DFT results

1. FeCl2 (C2/m): PBEsol (remark: not the ground state; doubtful) density of states within about 0.4 eV of the Fermi level 1.009 states/eV per atom
2. HfTi4Se10 (P-3m1), -1.6% biaxial strain in the (0001) plane: PBE+D3(BJ) (remark: doubtful: the average over energy may be far from the value at the Fermi level itself, and can even change the other way) density of states within about 0.4 eV of the Fermi level 0.304 states/eV per atom
3. SbB7P8 (Pmm2, no. 25): GFN1-xTB (tight binding) density of states within about 0.4 eV of the Fermi level 0.176 states/eV per atom
4. Hf3Zr5N8 (P-6m2), P-6m2 order with 12% unlike pairs: LDA density of states within about 0.4 eV of the Fermi level 0.252 states/eV per atom, energy relative to the P-6m2 order with 38% unlike pairs 1.107 meV/atom
5. Ti5TaAl2C4 (P3m1), -1.2% biaxial strain in the (0001) plane: r²SCAN density of states within about 0.4 eV of the Fermi level 0.315 states/eV per atom, energy relative to the unstrained cell 4.983 meV/atom, mean in-plane stress, positive in tension -5.058 GPa
6. PdMn (Pm-3m, no. 221), cell parameters taken from HgMn: PBE density of states within about 0.4 eV of the Fermi level 0.599 states/eV per atom, largest spin moment on one atom 3.960 μB [experiment: unstrained PdMn (CuAuI type, P4/mmm): ordered moment 4.4 μB (for Mn, 298 K, neutron diffraction)]
7. Nb2Pt3SSe9 (P3m1, no. 156): LAK density of states within about 0.4 eV of the Fermi level 0.336 states/eV per atom
8. SnSi5C3Ge3 (P3m1, no. 156): r²SCAN+rVV10 density of states within about 0.4 eV of the Fermi level 0.108 states/eV per atom